DFT results

non-crystalline SiO2 with 4.1 surface OH groups per square nanometer, reaction [CH3O3S]* + Ru(tmm)(CO)3 → [CH3O3S]Ru(tmm)(CO)2* + CO (Ru(tmm)(CO)3 = tricarbonyl(trimethylenemethane)ruthenium) at a full inhibitor layer of methanesulfonic acid (bound by MeSO3H + OH* → CH3SO3* + H2O; 3.4 per nm²), 1.45 nm² surface unit cell by optB88-vdW//r²SCAN+rVV10 (remark: not checked against measurements; from a constrained structure, not a true saddle; one patch of a glass that a learned potential made; the slab has a lower form) -> transition-state energy relative to the separated reactants 1.51 eV, activation barrier from the adsorbed state 2.34 eV
clean (110) facet of W, reaction Si2Cl6 → Si(SiCl3)Cl2* + Cl* at a full inhibitor layer of butanethiol (bound by BuSH → C4H9* + S* + ½ H2; 2.7 per nm²), 1.48 nm² surface unit cell by r²SCAN+rVV10 (remark: not checked against measurements; from a constrained structure, not a true saddle; the true top may be higher) -> transition-state energy relative to the separated reactants 0.02 eV, activation barrier from the adsorbed state 0.68 eV, change in transition-state energy on inhibition, inhibited minus uninhibited, most favourable site on each surface 0.77 eV
NH2/NH-terminated amorphous Si3N4 (4.3 NH2/nm², 4.3 NH/nm²), reaction N-H* + HfCl4 → N-HfCl3* + HCl at a full inhibitor layer of benzoic acid (bound by PhCOOH + NH2* → C7H5O2* + NH3; 4.3 per nm²), 1.16 nm² surface unit cell by HSE06-D3(BJ)//r²SCAN+rVV10 (remark: not checked against measurements; from a constrained structure, not a true saddle; its edge-sharing tetrahedra may be unusually reactive; one patch of a glass that a learned potential made; the slab has a lower form) -> transition-state energy relative to the separated reactants 2.79 eV, activation barrier from the adsorbed state 3.30 eV, change in transition-state energy on inhibition, inhibited minus uninhibited, most favourable site on each surface 4.29 eV
clean (110) facet of Mo, reaction [C4H9S]* + Mo(NtBu)2(NMe2)2 → NMe2* + [C4H9S]Mo(NtBu)2(NMe2) (Mo(NtBu)2(NMe2)2 = bis(tert-butylimido)bis(dimethylamido)molybdenum) at a full inhibitor layer of butanethiol (bound by BuSH → C4H9S* + ½ H2; 5.9 per nm²), 1.54 nm² surface unit cell by r²SCAN+rVV10 (remark: not checked against measurements; a surface atom is drawn up, over an unknown barrier; an inhibitor lifts off the surface, over an unknown barrier; from a constrained structure, not a true saddle) -> transition-state energy relative to the separated reactants 7.85 eV, activation barrier from the adsorbed state 8.52 eV
bare Ru(0001), reaction HfCl4 → HfCl3* + Cl* at a full inhibitor layer of butylamine (bound by BuNH2 → C4H10N* + ½ H2; 2.5 per nm²), less one molecule per cell,, 1.57 nm² cell by r²SCAN+rVV10 (remark: not checked against measurements) -> transition-state energy relative to the separated reactants -2.89 eV, activation barrier from the adsorbed state 0.14 eV, change in transition-state energy on inhibition, inhibited minus uninhibited, most favourable site on each surface -0.07 eV, reaction energy from the separated reactants to the adsorbed products -2.96 eV
non-crystalline Al2O3 with 7.2 surface OH groups per square nanometer, reaction [C3H7O]* + Mo(CO)6 → [C3H7O]Mo(CO)5* + CO at a full inhibitor layer of isopropanol (bound by iPrOH + OH* → C3H7O* + H2O; 3.6 per nm²), 1.11 nm² surface unit cell by rev-vdW-DF2//r²SCAN+rVV10 (remark: not checked against measurements; one patch of a glass that a learned potential made; the slab has a lower form) -> transition-state energy relative to the separated reactants 1.42 eV, activation barrier from the adsorbed state 1.75 eV, reaction energy from the separated reactants to the adsorbed products 1.22 eV, E(separated products) − E(separated reactants) 1.23 eV
non-crystalline HfO2 with 6.7 surface OH groups per square nanometer, reaction [C2H3O2]* + Ru(tmm)(CO)3 → [C2H3O2]Ru(tmm)(CO)2* + CO (Ru(tmm)(CO)3 = tricarbonyl(trimethylenemethane)ruthenium) at a full inhibitor layer of acetic acid (bound by AcOH + OH* → C2H3O2* + H2O; 6.7 per nm²), 1.19 nm² surface unit cell by r²SCAN+rVV10 (remark: not checked against measurements; an unconfirmed saddle; one patch of a glass that a learned potential made) -> transition-state energy relative to the separated reactants 1.29 eV, activation barrier from the adsorbed state 1.93 eV